Computed values

N at the Mo(110)/β-Si3N4(0001) coincidence interface, 1.05 nm² of interface per solute atom, surface cell ratio 15:2, relative rotation 19.5°, residual Si3N4 strain 3.6% / 1.5% by DFT (PBEsol) (remark: not checked against measurements; an idealized interface, with no sites tried inside the Si3N4) => minimum segregation energy over all sites, relative to an interstitial site in bulk Mo (negative if bound) -1.92 eV
Si0.5Ge0.5(100) 2×1 with a single H bonded to each dimer atom, etch step (*Ge)(*GeH)(*Si)SiH + HF(g) → (*Ge)(*GeH)(*Si)SiF + H2(g) (HF replacing H), one Si at the site coordinated before the step to H at 1.49 Å, Si at 2.36 Å and Ge at 2.40 and 2.45 Å, 1.22 nm² simulation cell by r²SCAN+rVV10 (remark: not checked against measurements; one random arrangement of the alloy) => E_ads of the reactant prior to reaction (more negative = stronger binding) -0.24 eV, reaction energy ΔE = E(separated products) − E(separated reactants) -1.04 eV, reaction energy from the separated reactants to the adsorbed products, before desorption -1.08 eV, product desorption energy 0.04 eV
H interstitial in amorphous Ga-Zn-O (Ga:Zn = 1:5) by DD-PBE0 (remark: a learned potential made the glass; not checked against measurements; leaves out levels buried in the valence band; some of its traps are shallow in r2SCAN, and may ionise in a larger cell) => standard deviation over sites of the filled Kohn-Sham defect level (charge -1, as a hydroxyl beside two trapped electrons) 0.47 eV
bulk solid ZrF4 [C2/c], etch reaction ZrF4(s) + Hacac(g) → ZrF3(acac)(g) + HF(g) by rev-vdW-DF2//r²SCAN+rVV10 (remark: only r2SCAN+rVV10 has a lab check's verdict) => overall reaction energy, normalised to the number of atoms removed 1.77 eV
2H-phase MoS2 (P63/mmc) with 2.08% As-for-S substitution (dopant concentration 7.7×10²⁰ cm⁻³), bulk layered structure, periodically repeated neutral impurities, r2SCAN+rVV10 lattice of the pure host, spin-orbit coupling not included by LAK on r²SCAN+rVV10 geometries (remark: not checked against measurements) => carrier group velocity at the Fermi surface divided by that of the pristine host band, corrected for the array's zone folding 0.97, spectral weight of the unfolded band at the Fermi surface 90 %, As contribution to the band at the Fermi level 3.4 %, replaced-atom character of the undoped band at the Fermi surface 0.6 %
aqueous-phase H⁺ dissociation step from C4H3O4⁻ to C4H2O4²⁻, ligand, in any protonation state: maleate by r²SCAN-D4/SMD//B3LYP-D4 with 12 explicit outer waters (remark: the method's mean absolute error on like measurements is 2.0 log units) => pK_a at 25 °C 3.6
indium gallium zinc oxide (InGaZnO4) [P2/m, No. 10], complex of a W substitutional on In and a N substitutional on O (W_In–N_O), Ga and Zn ordered in rows, charge +2, on the In site with 6 O at 2.17 to 2.23 Å and the O site with 1 Ga at 1.94 Å and 3 In at 2.21 to 2.23 Å, atom: N with 1 W at 1.80 Å, 1 Ga at 2.05 Å and 2 In at 2.41 to 2.42 Å, part of the defect by HSE06 ΔSCF on r²SCAN geometries (remark: such values missed their lab check) => N 1s core-level binding energy shift relative to substitutional N on the O site in charge state -1 2.39 eV
non-crystalline SiO2, reaction Si-O + CH3OH → Si-OCH3 + H-O of one molecule with one Si-O bond, one representative site, d(Si–O) = 1.63 Å, ∠Si–O–Si = 126°, attacked Si bound to 4 O, leaving O to 2 Si by PBE0-D3(BJ) on r²SCAN+rVV10 geometries (remark: the same calculation in r2SCAN+rVV10 missed its lab check on reaction energies; a learned potential made the glass) => net reaction energy E_rxn (reference: molecule in vacuum and empty glass matrix, negative values favorable) 0.84 eV
gaseous AsCl2(NH2) by PBE0-D3(BJ) => shortest As–Cl bond distance between the central atom and a ligand 2.174 Å, longest arsenic-chlorine distance from centre to ligand 2.213 Å, r(As-N) between the central atom and the ligand 1.812 Å, IAO charge on the central As 0.89 e, atoms-in-molecules (AIM) charge of the central As atom 1.45 e
acetic acid adsorbed on Si(111), with one CH3 on each top Si atom, molecularly adsorbed at 0.87 per nm² by HSE06-D3//r²SCAN+rVV10 (remark: not checked against measurements) => energy of adsorption, negative when adsorption is favorable -0.24 eV
cubic BN, Ga substitutional on B (Ga_B), zero net charge by PBEsol (partly with r²SCAN force constants) + T-matrix (remark: not checked against measurements) => frequency of resonant phonon scattering 7.1 THz
electron-impact ion-pair formation from gas-phase CFCl2I giving CCl2I⁺ and F⁻ by B2GP-PLYP-D3(BJ)//ωB97X-D3(BJ) (remark: not checked against measurements) => thermochemical threshold at 0 K 8.69 eV
single gas-phase pair of neutral Ge and Zr atoms, spin treatment: unrestricted, state: lowest found by scalar-relativistic PBE0 (remark: unlike r2SCAN's) => twice the total spin projection (2S_z) at 1.6 Å 0.00, twice the total spin projection (2S_z) at 2.2 Å 2
one N atom replacing one O atom in amorphous In-Zn oxide (In:Zn atomic ratio 2:1), averaged across sites, EF at the CBM, relative to half the N2 and half the O2 energies by r2SCAN meta-GGA (remark: a learned potential made the glass; not checked against measurements, and a related check on crystals missed; a single hole may be bound too weakly) => energy required to form the defect in charge state 0 4.67 eV
one Ar atom on free-standing monolayer h-BN with a four-atom hole (one N and its three neighbours) whose 6 rim atoms are replaced by O by transition-state theory on RPBE-D3(0) on r²SCAN+rVV10 geometries (remark: not checked against measurements; rough, by a factor of ten or more; no tunnelling) => log10(k/s⁻¹) for crossing the permeation barrier, per pore, from the gas at 1 bar and 25 °C -21.9, log10(k/s⁻¹) for crossing the permeation barrier, per pore, from the gas at 1 bar and 400 °C -6.4
the aqueous cleavage of the In-O bond of In(OH)F(H2O)-OIn(OH)2(H2O) (a cluster model of In2O3) by water, 3 further explicit waters, in pure water, hydrolysis by LC-ωPBE-D3(BJ)/SMD//B3LYP-D4 (remark: this method missed its lab check; the change with temperature is unreliable; the metal has fewer neighbors than in many solids, so may react far more easily than its film; the metal may hold too few waters; ωB97M-V's barriers on metals are below measured ones; forms with a further bridge, which can be much lower, were left out) => log₁₀(k_TST/s⁻¹) per bond (pure H₂O, 80 °C) 5.9, log₁₀(k_TST/s⁻¹) per bond (pure H₂O, 160 °C) 7.1